Computed values

Compound; Symmetry; Functional; Result
orthorhombic LiBa2AlC4N8; P212121; DFT (r2SCAN); electron effective mass 2.20 mₑ
NaLiScF5; C2/c; DFT (r2SCAN); "⟨V_Bader⟩(Na) 9.4 Å3; ⟨V_Bader⟩(Li) 2.9 Å3; ⟨V_Bader⟩(Sc) 8.1 Å3; ⟨V_Bader⟩(F) 16.9 Å3"
triclinic CuPd2Ni8; P-1; DFT (r2SCAN); "average Ni Bader charge 0.08 e; average Pd Bader charge -0.35 e; average Cu Bader charge 0.09 e"
tetragonal PbSrLi2O4; I-42m; r²SCAN shifted to the HSE06 gap; "direct-transition absorption onset at α = 1 × 10⁴ cm⁻¹ 3.10 eV; calculated optical absorption onset relative to E_g 0.01 eV; direct-transition absorption onset at α = 10 × 10⁴ cm⁻¹ 3.43 eV; α at 589 nm (direct transitions only) 0.00 per μm; limiting efficiency of a 0.5-micrometre-thick solar cell based on the direct absorption spectrum 3.5 %"